Rb4H4TeS3 [No. 8]
functional: optB86b-vdW
remark: doubtful: it includes the strain energy of another functional's geometry
formation energy from the elements: -0.68 eV/atom

MoZn4 [No. 229]
functional: HISS
remark: doubtful
frequency of the lowest Γ-point optical mode (negative values denote imaginary frequencies): 40.07 cm^-1

NbVMo2 [No. 44]
functional: r2SCAN+SOC
near-Fermi-level density of states (DOS, window half-width ≈ 0.2 eV): 0.647 states/eV per atom
average Fermi velocity: 5.494 10⁵ m/s

RhLiCu4 [F-43m]
functional: HISS
atomic volume: 12.9 Å³ per atom

Hf3AgCu2 [P4/mmm]
functional: DFT (PBEsol)
ρ0λ within the basal plane: 7.951 10⁻¹⁶ Ω m²
out-of-plane (c-axis) ρλ product: 21.93 10⁻¹⁶ Ω m²
isotropic Poisson ratio (VRH): 0.424

InZn2 [No. 139]
functional: rMS-RPBEl
near-Fermi-level density of states (DOS, window half-width ≈ 0.2 eV): 0.288 states/eV per atom

Zr2AuAl2 [No. 127]
functional: DFT (PBEsol)
single-crystal elastic constant C33: 186.6 GPa
single-crystal elastic constant C44: 107.7 GPa
isotropic Poisson ratio (VRH): 0.234
longitudinal wave velocity of the polycrystalline aggregate: 5.509 km s⁻¹
shear sound speed (polycrystalline): 3.246 km s⁻¹
Debye temperature (elastic): 405.4 K

RuPtGa2 [No. 225]
functional: DFT (PBEsol)
total EPC strength λ: 0.274
average distance an electron travels between collisions at 300 K: 14.29 nm